Simulation summary

We ran RPBE//r2SCAN+rVV10 on the reaction 1/2 F2(g) → F(surface) on Rh(111) surface carrying 8.0 adsorbed fluorine atoms per nm², with no termination before adsorption (0.75 nm² supercell) (remark: r2SCAN+rVV10 missed its lab check; r2SCAN+rVV10's magnetism here may be an artefact) and found that its mean energy of reaction for building up this coverage from zero is -2.10 eV and its mean reaction energy between 5.4 nm⁻² and this coverage is -1.98 eV.
When the reaction HCl(g) → HCl(surface, split or whole) on β-Si3N4(10-10) with 4.5 NH2 and 4.5 NH per nm², after adsorbing 3.0 HCl per nm² (1.32 nm² cell) is calculated with rev-vdW-DF2//r2SCAN+rVV10 (remark: not checked against measurements), the mean energy of reaction for building up this coverage from zero is -1.26 eV and the mean reaction energy between 1.5 nm⁻² and this coverage is -1.15 eV.
When the reaction 1/2 F2(g) → F(surface) on bare 2×2-reconstructed Si(111) containing adatoms and rest atoms, following fluorine adsorption to 5.2 × 10¹⁴ cm⁻² (1.53 nm² supercell) is calculated with HSE06//r2SCAN+rVV10 (remark: r2SCAN+rVV10 missed its lab check on metals; a rebuilt layer, which a real surface needn't reach), the mean energy of reaction for building up this coverage from zero is -4.73 eV and the mean reaction energy between 3.9 nm⁻² and this coverage is -4.47 eV.
When the reaction H(surface) + 1/2 F2(g) → F(surface) + 1/2 H2(g) on mixed H/F-terminated Ge(111), made from the one-H-per-top-Ge-atom surface by replacing 2.4 H per nm² with F (1.25 nm² supercell) is calculated with rev-vdW-DF2//r2SCAN+rVV10 (remark: r2SCAN+rVV10 missed its lab check on metals), the mean energy of reaction for building up this coverage from zero is -3.12 eV.
We ran rev-vdW-DF2//r2SCAN+rVV10 on the reaction 1/2 S2(g) → S(surface) on Ru(10$\bar{1}$0) surface carrying 6.5 adsorbed sulfur atoms per nm², with no termination before adsorption (0.92 nm² supercell) (remark: r2SCAN+rVV10 missed its lab check; r2SCAN+rVV10's magnetism here may be an artefact) and found that its mean energy of reaction for building up this coverage from zero is -3.39 eV and its mean reaction energy between 4.4 nm⁻² and this coverage is -3.02 eV.
We ran r2SCAN+rVV10 on the reaction OH(surface) + HF(g) → F(surface) + H2O(g) on (10$\bar{1}$0) surface of GaN, capped with one OH per top-layer Ga and one H per top-layer N, in which 2.0 OH per nm² have been replaced by F (0.99 nm² supercell) (remark: not checked against measurements) and found that its mean energy of reaction for building up this coverage from zero is -0.27 eV and its mean reaction energy between 1.0 nm⁻² and this coverage is -0.27 eV.
We ran r2SCAN+rVV10 on the reaction O(surface) + 2 HF(g) → 2 F(surface) + H2O(g) on initially bare rutile GeO2(110), after replacing 0.9 O per nm² by 2 F each (1.07 nm² cell) (remark: not checked against measurements; sensitive to the slab's thickness) and found that its mean energy of reaction for building up this coverage from zero is -1.68 eV.
When the reaction Cl(g) → Cl(surface) on Au(111) surface carrying 1.1 adsorbed chlorine atoms per nm², with no termination before adsorption (0.87 nm² supercell) is calculated with rev-vdW-DF2//r2SCAN+rVV10 (remark: r2SCAN+rVV10 missed its lab check), the mean energy of reaction for building up this coverage from zero is -2.46 eV.
We ran RPBE//r2SCAN+rVV10 on the reaction H(g) → H(surface) on Mo(100) surface carrying 10.1 adsorbed hydrogen atoms per nm², with no termination before adsorption (0.79 nm² supercell) (remark: r2SCAN+rVV10 missed its lab check; r2SCAN+rVV10's magnetism here may be an artefact) and found that its mean energy of reaction for building up this coverage from zero is -2.78 eV.
When the reaction O(surface) + 2 HF(g) → 2 F(surface) + H2O(g) on fluorinated anatase TiO2(101), with 5.2 terminal F and 5.2 bridging F per nm², after replacing 5.2 O per nm² by 2 F each (1.16 nm² cell) is calculated with r2SCAN+rVV10 (remark: not checked against measurements; a rebuilt layer, which a real surface needn't reach), the mean energy of reaction for building up this coverage from zero is -0.89 eV and the mean reaction energy between 3.4 nm⁻² and this coverage is -1.03 eV.
We ran rev-vdW-DF2//r2SCAN+rVV10 on the reaction 1/2 N2(g) → N(surface) on initially bare Ag(111), after adsorbing 6.9 N per nm² (0.86 nm² cell) (remark: r2SCAN+rVV10 missed its lab check; a rebuilt layer, which a real surface needn't reach) and found that its mean energy of reaction for building up this coverage from zero is 2.48 eV and its mean reaction energy between 4.6 nm⁻² and this coverage is 2.14 eV.